Simulation summary

[DFT (r2SCAN)] amorphous InGaZnO_x (In/Ga/Zn molar ratio 1/3/2), O atom (bonded to 1 In and 2 Ga; 3.95 Å from the defect) at interstitial H (charge -1; as H on metal; nearest metals Zn at 1.7 Å, Zn at 1.7 Å, Zn at 2.4 Å, Zn at 3.1 Å and In at 3.1 Å) (remark: not checked against measurements; a learned potential made the glass; usually not the lowest form at this charge; without the cell's charged background, about 0.2 eV higher per unit of positive charge; with the core hole its sign may differ): initial-state contribution to the O 1s binding energy shift from the average over O atoms in the defect-free film = 0.17 eV, defect-induced initial-state shift in the O 1s binding energy of the same atom = -0.10 eV
[r²SCAN+rVV10] methyl-functionalized amorphous SiO2 (model of SiOCH) with 2.8 Si-CH3/nm² and 1.4 OH/nm², reaction Ru(tmm)(CO)3 → Ru(tmm)(CO)2* + CO (Ru(tmm)(CO)3 = tricarbonyl(trimethylenemethane)ruthenium) at a full inhibitor layer of HCOOH (bound by HCOOH + OH* → CHO2* + H2O; 1.4 per nm²), 1.45 nm² cell (remark: not checked against measurements; one patch of a glass that a learned potential made; the slab may have a lower form): ΔE_rxn (separated reactants → adsorbed products) = 0.95 eV, overall reaction energy, separated reactants to separated products = 1.17 eV
[r²SCAN+rVV10//rev-vdW-DF2] the reaction CH3NC(CH3)NCH* → CH3NC(CH3)NC* + H* on Co/Si-terminated CoSi(100) (remark: not checked against measurements; the slab's lower magnetic state isn't used): reaction energy with each species adsorbed separately = 0.59 eV
[ωB97M(2)//PBE0-D3(BJ)] gas-phase reaction Mo(NtBu)2(OiPr)2 → Mo(NtBu)2(OH)(OiPr) + propene (remark: not checked against measurements): Δ‡H at 298 K (one step) = 243.3 kJ mol⁻¹
[r²SCAN+rVV10] isolated slab of 7 cation layers cleaved from bulk α-Al2O3 (corundum, R-3c) along the (01-12) plane, indexed on a 4.8 × 4.8 × 13.0 Å cell, bare (remark: not checked against measurements): layer-averaged cation Bader charge (cation layer 7, numbered from the side with the higher vacuum level) = 2.50 e
[a mean-field microkinetic model on r²SCAN+rVV10//rev-vdW-DF2 (worse than guessing on published processes)] thermal ALD of Al3Ti on Al-terminated Al3Ti(110) from Ti(N(CH3)2)2Cl2, then Al(C2H5)3, doses: 10 Pa for 2 s then 100 Pa for 10 s, with 5 s purges (remark: this model missed its lab check; growth from the precursor alone may be false; the model has no sink for the precursor's carbon, so any that stays limits growth; saturation is unsure, as dense layers rebuild the surface; no growth of Al3Ti, with solid TiC favoured; that may be false, as this functional puts deposition too far uphill): net Al atom uptake per ALD cycle at 100 °C = 0.00 atoms/nm², net Ti atom uptake per ALD cycle at 100 °C = 0.00 atoms/nm², net Al atom uptake per ALD cycle at 200 °C = 0.00 atoms/nm², net Ti atom uptake per ALD cycle at 200 °C = 0.00 atoms/nm²
[r²SCAN-D4//ωB97X-D3(BJ)] the gas-phase dissociative electron attachment e⁻ + AsOF2 → AsOF⁻ + F (remark: not checked against measurements): thermochemical onset at 0 K = 1.29 eV
[PBE0-D3(BJ)/SMD//B3LYP-D4 with no outer waters] reaction [Ru(H2O)6]³⁺ + C7H3NO4²⁻ ⇌ [Ru(C7H3NO4)(H2O)3]⁺ + 3 H2O in aqueous solution, ligand, in any protonation state: dipicolinate (remark: the same calculation in ωB97M-V/SMD missed its lab check; the method's mean absolute error on like measurements is 8.8 log units): log K for binding at 25 °C = 39.0